First-principles data

rVV10 run on Cu2InSn (Pmc21) (remark: doubtful: it includes the strain energy of another functional's geometry) finished: ΔHf = 0.07 eV/atom